r2SCAN+rVV10 predicts that LiZrRhSn (F-43m, no. 216) has an enthalpy of formation of -0.83 eV/atom.

r2SCAN+U gives orthorhombic CaVO3 (Pnma) an enthalpy of formation of -2.94 eV/atom.

DFT-r2SCAN gives RaTcO3 (Pm-3m) an enthalpy of formation of -2.30 eV/atom.

DFT-HSE06 predicts that RhIr<sub>3</sub>S<sub>6</sub> (R3, no. 146) has an enthalpy of formation of -0.62 eV/atom.

DFT-HSE06 gives KGa3Al2SnP6 (P3m1) an enthalpy of formation of -0.53 eV/atom.

DFT-HSE06 predicts that ZnInAl3As4Se (P1) has an enthalpy of formation of -0.60 eV/atom.

r2SCAN+rVV10 predicts that K2MgGeO4 (Pca21) has an enthalpy of formation of -2.25 eV/atom.

r2SCAN+U predicts that Cs5NiO4 (Pbca) has an enthalpy of formation of -1.20 eV/atom.

r2SCANh gives LiCa<sub>2</sub>BiTi<sub>4</sub>O<sub>12</sub> (P4<sub>2</sub>mc, no. 105) an enthalpy of formation of -3.06 eV/atom.

DFT-r2SCAN gives RaAu<sub>2</sub>SiS<sub>4</sub> (I222, no. 23) an enthalpy of formation of -0.99 eV/atom.

DFT-r2SCAN predicts that CoNi<sub>2</sub>Ga<sub>2</sub>Ge (Cmmm, no. 65) has an enthalpy of formation of -0.26 eV/atom.

DFT-r2SCAN gives kesterite-type Cu<sub>2</sub>ZnSiTe<sub>4</sub> an enthalpy of formation of -0.23 eV/atom.

r2SCAN+U predicts that TlCoPO<sub>4</sub> (P2<sub>1</sub>, no. 4) has an enthalpy of formation of -1.95 eV/atom.

DFT-r2SCAN gives Y<sub>5</sub>Sn<sub>2</sub>Se<sub>5</sub> (I4/mmm, no. 139) an enthalpy of formation of -1.75 eV/atom.

DFT-HSE06 predicts that ThWBeB3 (Pbam) has an enthalpy of formation of -0.49 eV/atom.

DFT-r2SCAN gives Hf<sub>5</sub>TaMo<sub>4</sub>Re<sub>2</sub> (Amm2, no. 38) an enthalpy of formation of -0.21 eV/atom.

DFT-r2SCAN gives LiLaY<sub>2</sub> (R-3m, no. 166) an enthalpy of formation of 0.12 eV/atom.

DFT-HSE06 predicts that CsZnAuTe<sub>2</sub> (Cmme, no. 67) has an enthalpy of formation of -0.72 eV/atom.

DFT-r2SCAN gives Hf<sub>4</sub>C<sub>3</sub>F<sub>2</sub> (P-3m1, no. 164) an enthalpy of formation of -1.82 eV/atom.

DFT-r2SCAN gives W2Si3O12 (P1) an enthalpy of formation of -2.66 eV/atom.

DFT-r2SCAN gives Os<sub>4</sub>Al<sub>4</sub>Ge<sub>3</sub> (P-4c2, no. 116) an enthalpy of formation of -0.32 eV/atom.

DFT-r2SCAN gives Fe1 O9 Re1 Sr3 V1 (P3m1, no. 156) an enthalpy of formation of -2.62 eV/atom.

DFT-r2SCAN gives MgSc(CN<sub>2</sub>)N (R3m, no. 160) an enthalpy of formation of -1.16 eV/atom.

DFT-r2SCAN predicts that PdCu<sub>3</sub> (I4/mmm, no. 139) has an enthalpy of formation of -0.10 eV/atom.